Simulation summary

a Tb/CdSe(000-1) Schottky junction was studied in DFT-r2SCAN, where its specific interfacial energy equals -3.09 J m⁻².
Within r2SCAN+rVV10 with HSE06 band edges, Ru(0001) on C(110) (diamond structure) is found to have a φ_Bn of 4.13 eV.
the orthorhombic Y3Ge4(001)/monoclinic Nb2O5(100) interface was studied in r2SCAN+rVV10, where its d_min (film–substrate) equals 2.15 angstrom and its interfacial dipole equals -2.19 eV.
Within DFT-r2SCAN, crystalline HfTaN2 on a-Al2O3, with 7 O/nm² at the interface (remark: a learned potential made the glass) is found to have a workfunction of the detached gate metal of 5.359 eV.
the a-Al2Si2O7/GaN heterojunction was studied in DFT-r2SCAN (remark: a learned potential made the glass), where its gate insulator density ρ_ins equals 2.375 g/cm3 and its optical permittivity of the dielectric equals 2.264.
Within r2SCAN with HSE06 band edges, α-FeSi2 on AlGaN2(10-10) (remark: this method failed its lab check) is found to have a φ_Bn of 1.72 eV and a φ_Bp of 2.46 eV.
the C-type Dy2O3(110)/cubic CdS(110) heterojunction was studied in r2SCAN+rVV10 with HSE06 band edges (remark: 4f levels left out), where its valence band offset (Dy2O3 relative to CdS) equals -0.88 eV and its conduction band offset (Dy2O3 relative to CdS) equals 2.50 eV.
ML PdS2/Ti(10-10) was studied in r2SCAN+rVV10 (remark: the sheet didn't stay whole), where its rigid work of separation equals 7.543 J m⁻², its interface distance d equals 1.08 angstrom, its work function Φ of the contact equals 3.924 eV and its ΔE_vac on adding the sheet equals 1.339 eV.
Within r2SCAN with HSE06 band edges, a TiNi2Ga/AlGaN2(0001) Schottky junction (remark: this method failed its lab check) is found to have a φ_Bn of 1.66 eV and a φ_Bp of 2.52 eV.
Within DFT-r2SCAN, a Mo8P5/β-Ga2O3(001) Schottky junction is found to have a specific interfacial energy of 1.47 J m⁻².
Within r2SCAN+rVV10, the hexagonal CuS(0001)/D88 Ti5Si3(0001) interface is found to have a work of separation of 3.87 J m⁻², a d_min (film–substrate) of 2.32 angstrom and a work function of CuS minus that of Ti5Si3 of 0.76 eV.
Within r2SCAN+rVV10 with HSE06 band edges, the MAX-phase Zr2InN(0001)/orthorhombic CaNb2O4(010) interface (remark: this method failed a lab check: a barrier's change between two metals on one substrate) is found to have a φ_Bn of 2.07 eV and a φ_Bp of 0.03 eV.